| crystal | space group | method | remark | formation energy [eV per atom] |
|---|---|---|---|---|
| trigonal HfZrSnTe₆ | P3m1 | DFT-HSE06 | doubtful: it includes the strain energy of another functional's geometry | -0.72 |
| rhombohedral PbGe₃ | R3m | DFT-r2SCAN | - | 0.18 |